Calculated properties

Q: What does r2SCAN meta-GGA give for the (001) Mn5GeB2 surface in No. 140?
A: The r²SCAN adsorption energy of N2 is -0.07 eV.

Task: estimate the r2SCAN meta-GGA result for the (114) Mn5In2Si surface in No. 139 (slab: large).
Answer: r²SCAN adsorption energy of N2 -0.45 eV